r2SCAN gives neutral indium on the gallium site (In(Ga)) (site 2 of 2) in InGa₄AlSb₆ (space group P2) (24-atom cell) a calculated widest gap near the Fermi level of 0.487 eV and a calculated gap between filled and empty levels of 0.487 eV.
r2SCAN gives CsNa5As2 (space group P3m1) an onset of strong absorption (10 per μm) of 1.718 eV, a reflectance at 589 nm of 29.25 %, a refractive index at 589 nm of 2.885, an extinction coefficient at 589 nm of 1.104, a refractive index at 193 nm of 0.817 and an extinction coefficient at 193 nm of 1.317.
PBEsol gives Ta6SnPb (space group F4132) a density of states within about 0.4 eV of the Fermi level of 0.972 states/eV per atom.
WC predicts that the (110) surface of MgNbRuAl (space group F-43m) (17.7 Å film) (remark: doubtful: it includes the strain energy of another functional's geometry) has a surface energy of 2.0 J/m².
r²SCAN+D3(BJ) predicts that a sheet of Mo5S7SeTe2 (space group Cm) (2 layers) (remark: doubtful) has an ionization potential of 5.4 eV.
LDA predicts that Ta₄NbGe (space group Amm2) (remark: doubtful: it includes the strain energy of another functional's geometry) has an energy of mixing from Nb5Ge and Ta5Ge in the Cmmm structure of 3.453 meV/atom.
r2SCAN gives Ti₃SiGe₂ (space group P6₃/mmc) a lattice constant a of 3.572 Å and a lattice constant c of 18.68 Å.
PET-OMat-S (machine-learned potential) gives Mg₈PdAu₂ (space group Immm) (remark: without LO-TO splitting) a highest zone-center phonon frequency of 294 cm⁻¹.
PBEsol+DMFT gives TaMoW₂B₂ (space group Cmmm) a largest lasting moment of a d shell in the paramagnet of 0.063 μB, a largest instantaneous moment of a d shell of 1.721 μB and a mass enhancement of the quasiparticles of 1.032.
r²SCAN+D4 predicts that a neutral Al vacancy in CuInAl4O8 (space group F-43m) (28-atom cell) has a net spin moment of the cell of 3 μB and a largest spin moment on one atom of 0.790 μB.
HSE06 gives neutral ruthenium on the aluminum site (Ru(Al)) (8-fold site) in Ru₃PtAl₄ (space group R-3m) (32-atom cell) a density of states within about 0.4 eV of the Fermi level of 0.315 states/eV per atom.
r²SCAN+D3(BJ) gives SnPt2STe4Se (space group Cm) a density of states within about 0.4 eV of the Fermi level of 0.207 states/eV per atom and an energy of mixing from SnPt2SSe5 and SnPt2STe5 in the Cm structure of -4.000 meV/atom.
HSE06 gives Nb₂C (space group P-3m1) a density of states within about 0.4 eV of the Fermi level of 0.263 states/eV per atom.
r2SCAN predicts that Sc₂ZrO (space group Cmmm) has a lattice constant a of 4.850 Å, a lattice constant b of 9.106 Å, a lattice constant c of 3.191 Å, a density of 4.645 g/cm³, a mean distance to the nearest neighbour of 2.230 Å and a mean distance from O to its 6 nearest neighbours of 2.252 Å.
PBEsol predicts that a neutral Nb-on-Pt antisite (next to 12 Pt) in NbPt7 (space group C2/m) (32-atom cell) has a density of states within about 0.4 eV of the Fermi level of 0.719 states/eV per atom.
r²SCAN+rVV10 predicts that a selenium-on-oxygen substitution (Se(O)) (site 1 of 2) in BaRh₄O₈ (space group R-3m) (1 in 16) has a calculated widest gap near the Fermi level of 1.039 eV and a calculated gap between filled and empty levels of 0.000 eV.
r²SCAN+rVV10 predicts that Tl₂HgSe₂(010) surface (space group Pbam) (11.4 Å film) has a surface energy of 0.4 J/m².
HSE06 gives Ti₄WCo₃(110) surface (space group P4/mmm) (8.5 Å film) a calculated band gap of 0.0 eV.
HSE06+D3(BJ) gives ScTaO₄ (space group P2/m) a calculated band gap of 5.0 eV.
r2SCAN predicts that HgCd₂(001) surface (space group I4/mmm) (8.7 Å film) has a surface energy of 0.7 J/m².
HSE06 gives Hf₃WC₄(010) surface (space group C2/m) (6.4 Å film) a calculated band gap of 0.0 eV.
r2SCAN gives a zinc-on-cobalt substitution (Zn(Co)) in Mn₃CoSi₄ (space group R3) (1 in 4) a lattice constant a of 6.400 Å, a lattice constant c of 7.829 Å, a mean distance from the doped site to its 13 nearest neighbours of 2.629 Å and a change in volume per atom of 0.648 %.
mBEEF predicts that Ru₂Co₃(100) surface (space group C2/m) (3.6 Å film) (remark: doubtful: it includes the strain energy of another functional's geometry) has a surface energy of 2.6 J/m².
HSEsol gives the neutral nickel vacancy (V(Ni)) in NiGeP₃ (space group Cc) (30-atom cell) a density of states within about 0.4 eV of the Fermi level of 0.220 states/eV per atom.